La2Pt4CuGe3 in P-4m2; r2SCAN meta-GGA; mean Bader basin volume (La): 20.8 Å³; mean Bader basin volume (Pt): 22.8 Å³; mean Bader basin volume (Cu): 13.0 Å³; mean Bader basin volume (Ge): 15.4 Å³
BiCrTeO$_6$ in P-31c; r2SCAN+U shifted to the HSE06 gap; onset of direct absorption at 1 per μm: 3.78 eV; calculated onset above band gap: 0.11 eV; onset of direct absorption at 10 per μm: 4.53 eV; direct absorption at 589 nm: 0.00 per μm; efficiency of an ideal solar cell 0.5 μm thick by direct absorption: 0.4 %
chalcopyrite BeSnN$_2$; r2SCAN with spin–orbit coupling; r2SCAN gap with the coupling: 1.71 eV
MnFe$_2$SnN in P4/mmm; r2SCAN meta-GGA; interband ε2 (0.5 eV): 35; interband ε2 (0.75 eV): 23; interband ε2 (1 eV): 23; interband ε2 (1.25 eV): 25; interband ε2 (1.5 eV): 25; interband ε2 (2 eV): 21
LaRh$_4$Bi$_{12}$ in Im-3; r2SCAN+rVV10; interband ε2 (3 eV): 16; interband ε2 (5 eV): 6.6
Sr$_2$Ca$_2$Sb$_2$O in I4/mmm; r2SCAN+rVV10; field gradient Vzz (O): 1.85 ×10²¹ V/m²; field gradient's asymmetry (O): 0.00; quadrupole coupling size (O): 1.15 MHz; highest NQR line (O): 0.344 MHz
Na3PaF8 in Pm-3m; r2SCAN meta-GGA; energy above hull: 0.0 meV/atom; cohesive energy: 5.00 eV/atom; density: 4.72 g/cm³; formation energy with spin-orbit coupling: -3.620 eV/atom
NbMnRuZn in F-43m; r2SCAN meta-GGA; absorption of a small sphere in water (400 to 700 nm): 8.8 μm²/μm³; absorption of a small sphere in water (700 to 1350 nm): 3.6 μm²/μm³
Ba$_3$Ir$_4$Si$_{16}$ in I4/mmm; r2SCAN meta-GGA; energy of formation: -0.41 eV/atom
CaAg$_3$Ge$_2$ in Immm; r2SCAN meta-GGA; energy of formation: -0.15 eV/atom
C$_{11}$H$_9$CuIN$_3$O in P-1; r2SCAN+rVV10; field gradient Vzz (Cu): -5.75 ×10²¹ V/m²; field gradient's asymmetry (Cu): 0.94; quadrupole coupling size (Cu): 30.6 MHz; highest NQR line (Cu): 17.4 MHz; field gradient Vzz (O): 19.4 ×10²¹ V/m²; field gradient's asymmetry (O): 0.72
C24H26Cl2N4O12 in P2/c; r2SCAN+rVV10; quadrupole coupling size (Cl): 4.65 MHz; highest NQR line (Cl): 2.61 MHz
C$_5$H$_5$NO$_4$S in P2$_1$2$_1$2$_1$; r2SCAN+rVV10; mean Bader basin volume (C): 9.3 Å³; mean Bader basin volume (H): 3.8 Å³; mean Bader basin volume (O): 16.6 Å³; mean Bader basin volume (N): 13.5 Å³; mean Bader basin volume (S): 4.9 Å³
Y3SnB in Pm-3m; r2SCAN meta-GGA; interband ε2 (3 eV): 19; interband ε2 (5 eV): 7.2
TlCu$_2$HfBr$_8$ in P-1; r2SCAN+rVV10; distance to the next valence band of its spin: 0.20 eV
AgNbO3 in Pbcm; r2SCAN shifted to the HSE06 gap; onset of direct absorption at 1 per μm: 3.25 eV; calculated onset above band gap: 0.09 eV; onset of direct absorption at 10 per μm: 3.79 eV; direct absorption at 589 nm: 0.00 per μm; efficiency of an ideal solar cell 0.5 μm thick by direct absorption: 2.5 %